First-principles data

Q: What does TM give for rhombohedral Y2ZnNi3 in R-3m?
A: The N(E) within ~0.2 eV of EF is 0.687 states/eV per atom.

Task: estimate the HSE06 result for tetragonal ordered Ta0.5Nb0.5C in I4_1/amd.
Answer: N(E) within ~0.2 eV of EF 0.276 states/eV per atom

Q: What does AM05 give for monoclinic Cu2CdSnSeTe3 in Cm (-1.5% [010] uniaxial strain)?
A: The N(E) within ~0.2 eV of EF is 0.063 states/eV per atom.

Q: What does OFR2 give for tetragonal Sn3Ge2C in I-4m2 (uniaxially strained by +2% along [001], zero transverse strain)?
A: The N(E) within ~0.2 eV of EF is 0.150 states/eV per atom.

Q: What does r2SCAN give for rhombohedral La2TiTe in R-3m (remark: not the ground state)?
A: The N(E) within ~0.2 eV of EF is 0.672 states/eV per atom, the average Fermi velocity is 2.380 10⁵ m/s, the spin polarization P close to the Fermi level is -16.56 % and the maximum site-projected spin moment is 1.484 μB.

Q: What does r2SCAN give for monoclinic CaZn2Ge2 in C2/m?
A: The N(E) within ~0.2 eV of EF is 0.118 states/eV per atom and the directionally averaged resistivity–mean free path product is 90.35 10⁻¹⁶ Ω m².

Q: What does LDA give for CoNi2Ga3 in P4/mmm (at 8 GPa)?
A: The N(E) within ~0.2 eV of EF is 0.528 states/eV per atom.

Q: What does optB88-vdW give for rhombohedral Hf2IrNi3 in R-3m?
A: The N(E) within ~0.2 eV of EF is 0.775 states/eV per atom.

Q: What does SOGGA give for tetragonal ZnLa2N2 in I4/mmm?
A: The N(E) within ~0.2 eV of EF is 0.373 states/eV per atom.

Q: What does HSE06 give for rocksalt ZrS in Fm-3m?
A: The N(E) within ~0.2 eV of EF is 0.535 states/eV per atom and the average Fermi velocity is 9.167 10⁵ m/s.

Q: What does HSE06 give for tetragonal Sr2BaAl in P4mm?
A: The N(E) within ~0.2 eV of EF is 0.602 states/eV per atom, the average Fermi velocity is 3.515 10⁵ m/s, the G_VRH is 11.20 GPa, the Hill Young's modulus EH is 27.13 GPa, the single-crystal elastic constant C11 is 32.43 GPa and the single-crystal elastic constant C12 is 6.17 GPa.

Q: What does rSCAN give for rhombohedral Au in R-3m?
A: The N(E) within ~0.2 eV of EF is 0.278 states/eV per atom and the average Fermi velocity is 13.65 10⁵ m/s.